AlN(0001) surface with NH2 on 75 % of the outermost Al atoms and NH3 on the remaining 25 %, recoil ejection of H from the surface, kick along the outward normal to the H atom, which has 1 H-N bond to the surface and is outermost, 1.00 nm² cell at 0 K, one trajectory after a recoil of 5.737 eV / r²SCAN molecular dynamics / restoring force F acting on the recoiling H atom at 1.71 fs: 4.86 eV/Å / restoring force F acting on the recoiling H atom at 3.93 fs: 4.27 eV/Å / restoring force F acting on the recoiling H atom at 7.95 fs: 0.99 eV/Å / restoring force F acting on the recoiling H atom at 14.23 fs: 0.12 eV/Å / restoring force F acting on the recoiling H atom at 21.11 fs: 0.06 eV/Å / restoring force F acting on the recoiling H atom at 28.25 fs: 0.03 eV/Å